Calculated properties

Compound	Symmetry	Method	Orbital-resolved DOS at EF for La 5d (eV⁻¹ per La atom)	Orbital-resolved DOS at EF for La 4f (eV⁻¹ per La atom)	Orbital-resolved DOS at EF for Y 4d (eV⁻¹ per Y atom)	Orbital-resolved DOS at EF for Ni 3d (eV⁻¹ per Ni atom)
La2Y3Ni2	C2/m	DFT-r2SCAN	1.03	0.12	0.86	0.27